[r2SCAN] monazite-type SrSeO₄ (011) surface: surface formation energy = 0.37 J/m2
[r2SCAN] BaIn₂Te₂S₂ (Cccm, no. 66): V/N = 34.3 Å^3/atom